Relaxed structures from a DFT study of the step Hf-O-H* + Ti(OMe)4 → Hf-O-Ti(OMe)3* + MeOH (earlier: HfCl4 binds at O-H and loses Cl as HCl, then H2O replaces the grafted group's Cl with OH, releasing HCl (three times)) on α-cristobalite SiO2(101) with 4.9 single silanols per nm²

They can include metastable forms, forms that only their symmetry keeps from distorting, and reference structures, such as a clean host or a free molecule. Many lattices were held, and may come from another functional. Learned potentials proposed many of the starting structures, and made any amorphous part.

A slab (3 C, 26 H, 1 Hf, 70 O, 32 Si and 1 Ti atoms), relaxed in r2SCAN+rVV10 with the first 40 atoms held:
133
Lattice="12.8567 0 0 -2.0524 12.6918 0 0 0 24" pbc="T T F"
H 7.08 2.814 4.75
H 3.353 5.987 4.75
H -0.375 9.16 4.75
H 8.755 12.333 4.75
H 1.73 0.184 5.224
H 10.859 3.357 5.224
H 7.132 6.53 5.224
H 3.405 9.703 5.224
O 5.86 1.102 6.082
Si 6.589 2.542 6.105
O 2.133 4.275 6.082
Si 2.862 5.715 6.105
O 11.262 7.448 6.082
Si -0.866 8.888 6.105
O 7.535 10.621 6.082
Si 8.264 12.061 6.105
O 9.266 0.518 6.524
O 5.539 3.691 6.524
O 1.812 6.864 6.524
O 10.942 10.037 6.524
Si 2.254 0.294 6.593
O 0 2.816 6.648
Si 11.383 3.467 6.593
O 9.129 5.989 6.648
Si 7.656 6.64 6.593
O 5.402 9.162 6.648
Si 3.929 9.813 6.593
O 1.675 12.335 6.648
O 2.383 1.84 7.04
O 11.512 5.013 7.04
O 7.785 8.186 7.04
O 4.058 11.358 7.04
Si 5.232 0.017 7.095
Si 1.505 3.19 7.095
Si 10.634 6.363 7.095
Si 6.907 9.536 7.095
O 7.806 2.577 7.164
O 4.078 5.75 7.164
O 0.351 8.923 7.164
O 9.48 12.096 7.164
Si 9.108 1.72 7.6
O 10.408 2.678 7.617
Si 5.377 4.893 7.604
O 6.682 5.846 7.616
Si 1.649 8.063 7.599
O 2.952 9.02 7.616
Si 10.781 11.238 7.602
O -0.775 12.195 7.615
O 5.243 0.667 8.575
O 1.533 3.833 8.573
O 10.636 7.006 8.578
O 6.939 10.173 8.576
O 8.94 1.131 9.1
O 5.177 4.326 9.103
O 1.443 7.453 9.08
O 10.588 10.661 9.098
Si 4.569 0.436 10.022
O 0.062 2.192 9.997
Si 0.864 3.601 10.017
O 9.196 5.379 10.041
Si 9.988 6.794 10.039
O 5.481 8.515 10.007
Si 6.279 9.919 10.02
O 1.73 11.716 9.993
O -0.147 4.817 10.344
O 5.258 11.138 10.342
O 3.584 1.658 10.385
O 8.986 8.012 10.388
Si 9.422 1.368 10.628
Si 5.667 4.544 10.633
Si 1.945 7.685 10.602
Si -1.759 10.882 10.621
O 3.41 7.05 10.831
O -0.3 10.239 10.847
O 10.884 0.757 10.925
O 7.129 3.895 10.851
O 2.086 9.257 10.922
O 9.517 2.935 10.987
O 5.808 6.107 11.01
O -1.628 12.454 10.974
O 5.757 0.436 11.132
Si 12.442 1.13 11.131
Si 8.662 4.303 11.131
O 11.165 6.799 11.148
Si 4.943 7.468 11.136
Si 1.249 10.63 11.108
O 2.012 3.61 11.155
O 7.43 9.97 11.153
Si 5.035 12.292 11.442
Si 3.349 2.78 11.541
Si -0.37 5.935 11.498
Si 8.777 9.143 11.539
O 8.36 0.579 11.577
O 4.619 3.783 11.601
O 0.899 6.936 11.588
O 10.041 10.146 11.598
O -0.168 1.784 12.607
O 8.804 4.899 12.635
O 5.209 8.11 12.594
O 1.556 11.227 12.562
H 0.749 1.762 12.92
O -0.688 5.213 12.923
H 9.68 5.198 12.911
O 4.732 11.539 12.897
O 3.015 2.118 12.976
H -0.357 4.315 13.041
O 8.606 8.501 13.015
H 4.51 8.572 13.133
H 5.248 10.734 13.054
H 7.775 8.039 13.171
H 3.717 1.606 13.439
H 9.011 2.669 13.79
H 9.545 0.978 13.966
O 3.562 9.467 14.132
O 4.988 0.688 14.201
Hf 2.69 11.32 14.169
C 9.109 1.834 14.488
H 3.114 8.802 14.662
O 7.845 1.491 15.003
H 9.768 2.131 15.309
Ti 6.213 0.991 15.464
H 0.402 10.792 15.487
O 1.342 10.965 15.507
O 4.168 11.81 15.793
H 5.111 10.019 16.14
C 4.959 10.982 16.634
O 5.598 1.946 16.846
H 5.931 11.448 16.821
H 5.099 3.819 17.516
H 4.443 10.825 17.585
C 5.791 3.003 17.747
H 6.817 3.384 17.695
H 5.593 2.657 18.767

A slab (3 C, 26 H, 1 Hf, 70 O, 32 Si and 1 Ti atoms), relaxed in rev-vdW-DF2 with the first 40 atoms held:
133
Lattice="12.8567 0 0 -2.0524 12.6918 0 0 0 24" pbc="T T F"
H 7.08 2.814 4.75
H 3.353 5.987 4.75
H -0.375 9.16 4.75
H 8.755 12.333 4.75
H 1.73 0.184 5.224
H 10.859 3.357 5.224
H 7.132 6.53 5.224
H 3.405 9.703 5.224
O 5.86 1.102 6.082
Si 6.589 2.542 6.105
O 2.133 4.275 6.082
Si 2.862 5.715 6.105
O 11.262 7.448 6.082
Si -0.866 8.888 6.105
O 7.535 10.621 6.082
Si 8.264 12.061 6.105
O 9.266 0.518 6.524
O 5.539 3.691 6.524
O 1.812 6.864 6.524
O 10.942 10.037 6.524
Si 2.254 0.294 6.593
O 0 2.816 6.648
Si 11.383 3.467 6.593
O 9.129 5.989 6.648
Si 7.656 6.64 6.593
O 5.402 9.162 6.648
Si 3.929 9.813 6.593
O 1.675 12.335 6.648
O 2.383 1.84 7.04
O 11.512 5.013 7.04
O 7.785 8.186 7.04
O 4.058 11.358 7.04
Si 5.232 0.017 7.095
Si 1.505 3.19 7.095
Si 10.634 6.363 7.095
Si 6.907 9.536 7.095
O 7.806 2.577 7.164
O 4.078 5.75 7.164
O 0.351 8.923 7.164
O 9.48 12.096 7.164
Si 9.109 1.715 7.621
O 10.417 2.679 7.649
Si 5.378 4.888 7.626
O 6.691 5.847 7.647
Si 1.65 8.058 7.621
O 2.961 9.021 7.648
Si 10.782 11.233 7.623
O -0.765 12.196 7.647
O 5.247 0.675 8.588
O 1.539 3.845 8.584
O 10.637 7.02 8.588
O 6.942 10.183 8.587
O 8.929 1.11 9.126
O 5.167 4.308 9.132
O 1.433 7.433 9.108
O 10.572 10.645 9.127
Si 4.564 0.438 10.044
O 0.076 2.171 10.014
Si 0.862 3.603 10.035
O 5.486 8.5 10.03
Si 6.272 9.925 10.039
O 1.737 11.698 10.015
O 9.202 5.365 10.06
Si 9.98 6.801 10.058
O 3.554 1.657 10.404
O -0.18 4.813 10.356
O 8.953 8.015 10.408
O 5.225 11.141 10.353
Si 1.961 7.655 10.637
Si 9.442 1.341 10.659
Si 5.685 4.518 10.669
Si -1.745 10.853 10.656
O 10.907 0.697 10.943
O 7.15 3.837 10.873
O 3.429 6.989 10.859
O -0.284 10.173 10.86
O 9.574 2.917 11.025
O 2.138 9.235 10.965
O -1.572 12.431 11.02
O 5.86 6.089 11.054
Si 1.265 10.603 11.142
O 5.749 0.462 11.177
Si 12.467 1.105 11.167
O 2.008 3.644 11.191
Si 8.685 4.279 11.168
O 11.16 6.83 11.184
Si 4.963 7.445 11.177
O 7.42 10.004 11.194
Si -0.386 5.928 11.534
Si 5.026 12.29 11.482
O 8.374 0.565 11.632
Si 3.337 2.778 11.584
O 0.91 6.914 11.645
Si 8.76 9.143 11.585
O 4.633 3.767 11.661
O 10.051 10.13 11.658
O 5.222 8.097 12.647
O 1.547 11.209 12.61
O -0.159 1.775 12.654
O 8.811 4.878 12.686
O 4.719 11.521 12.944
H 0.77 1.752 12.974
O 2.977 2.107 13.024
O -0.736 5.191 12.961
H 9.701 5.166 12.97
H -0.406 4.28 13.073
O 8.566 8.491 13.068
H 5.254 10.715 13.094
H 7.701 8.065 13.219
H 4.504 8.547 13.194
H 3.686 1.592 13.5
H 8.998 2.706 13.926
H 9.51 0.987 14.038
O 3.543 9.429 14.2
Hf 2.663 11.291 14.239
O 4.947 0.673 14.271
C 9.085 1.837 14.597
H 3.083 8.751 14.724
O 7.812 1.491 15.104
H 9.756 2.093 15.435
Ti 6.17 0.985 15.55
H 0.344 10.763 15.542
O 1.295 10.936 15.569
O 4.141 11.793 15.876
H 5.086 9.989 16.222
C 4.963 10.972 16.705
H 5.954 11.435 16.841
O 5.542 1.954 16.928
H 5.04 3.852 17.563
H 6.774 3.419 17.743
H 4.483 10.838 17.689
C 5.74 3.035 17.809
H 5.546 2.709 18.845

A slab (3 C, 26 H, 1 Hf, 70 O, 32 Si and 1 Ti atoms), relaxed in PBEsol with the first 40 atoms held:
133
Lattice="12.8567 0 0 -2.0524 12.6918 0 0 0 24" pbc="T T F"
H 7.08 2.814 4.75
H 3.353 5.987 4.75
H -0.375 9.16 4.75
H 8.755 12.333 4.75
H 1.73 0.184 5.224
H 10.859 3.357 5.224
H 7.132 6.53 5.224
H 3.405 9.703 5.224
O 5.86 1.102 6.082
Si 6.589 2.542 6.105
O 2.133 4.275 6.082
Si 2.862 5.715 6.105
O 11.262 7.448 6.082
Si -0.866 8.888 6.105
O 7.535 10.621 6.082
Si 8.264 12.061 6.105
O 9.266 0.518 6.524
O 5.539 3.691 6.524
O 1.812 6.864 6.524
O 10.942 10.037 6.524
Si 2.254 0.294 6.593
O 0 2.816 6.648
Si 11.383 3.467 6.593
O 9.129 5.989 6.648
Si 7.656 6.64 6.593
O 5.402 9.162 6.648
Si 3.929 9.813 6.593
O 1.675 12.335 6.648
O 2.383 1.84 7.04
O 11.512 5.013 7.04
O 7.785 8.186 7.04
O 4.058 11.358 7.04
Si 5.232 0.017 7.095
Si 1.505 3.19 7.095
Si 10.634 6.363 7.095
Si 6.907 9.536 7.095
O 7.806 2.577 7.164
O 4.078 5.75 7.164
O 0.351 8.923 7.164
O 9.48 12.096 7.164
Si 9.112 1.718 7.616
O 10.415 2.68 7.637
Si 5.38 4.89 7.621
O 6.688 5.849 7.635
Si 1.652 8.06 7.615
O 2.958 9.023 7.637
Si 10.783 11.237 7.618
O -0.766 12.195 7.636
O 5.24 0.662 8.589
O 1.545 3.844 8.576
O 10.635 7.01 8.588
O 6.909 10.173 8.59
O 8.954 1.126 9.127
O 5.192 4.318 9.131
O 1.451 7.445 9.105
O 10.586 10.673 9.129
Si 4.571 0.446 10.049
O 0.083 2.176 9.997
Si 0.867 3.603 10.023
O 9.167 5.392 10.056
Si 9.979 6.803 10.057
O 5.455 8.532 10.075
Si 6.267 9.935 10.057
O 1.745 11.712 10.051
O -0.173 4.81 10.335
O 3.565 1.664 10.404
O 8.983 8.035 10.407
O 5.245 11.16 10.408
Si 1.947 7.665 10.642
Si 9.446 1.383 10.66
Si 5.674 4.54 10.675
Si -1.756 10.887 10.663
O 7.137 3.884 10.932
O 3.413 7.026 10.901
O -0.297 10.224 10.889
O 10.908 0.766 10.985
O 9.553 2.957 11.005
O 2.097 9.242 10.973
O -1.602 12.458 11.039
O 5.827 6.108 11.05
O 5.761 0.494 11.169
Si 12.474 1.15 11.18
O 2.013 3.652 11.171
Si 8.677 4.317 11.179
O 11.157 6.806 11.178
Si 4.949 7.465 11.212
O 7.437 10.01 11.18
Si 1.255 10.618 11.162
Si -0.387 5.911 11.517
Si 5.037 12.335 11.499
O 8.381 0.611 11.635
Si 3.332 2.786 11.573
O 0.893 6.91 11.63
Si 8.77 9.154 11.58
O 4.62 3.778 11.652
O 10.049 10.149 11.658
O -0.097 1.849 12.637
O 1.561 11.194 12.637
O 8.871 4.916 12.685
O 5.246 8.056 12.692
H 0.851 1.839 12.913
O -0.729 5.156 12.932
H 9.788 5.164 12.927
O 2.94 2.125 13.004
H -0.428 4.228 13.001
O 4.701 11.655 12.993
O 8.555 8.509 13.058
H 7.668 8.123 13.194
H 4.594 8.631 13.219
H 5.243 10.876 13.233
H 3.608 1.57 13.51
H 8.726 1.764 14.042
O 3.741 9.542 14.207
Hf 2.677 11.304 14.244
O 4.716 0.684 14.384
H 8.146 3.421 14.398
C 8.385 2.441 14.846
H 3.372 8.865 14.799
O 7.262 1.902 15.492
H 0.459 10.435 15.503
H 9.205 2.572 15.576
O 1.382 10.721 15.556
Ti 5.745 1.054 15.799
O 4.017 11.884 15.965
H 4.982 10.129 16.444
C 4.628 11.053 16.935
O 4.863 1.748 17.189
H 5.49 11.564 17.397
H 3.897 10.787 17.72
H 3.832 3.358 17.952
C 4.693 2.706 18.191
H 5.595 3.338 18.301
H 4.491 2.209 19.158
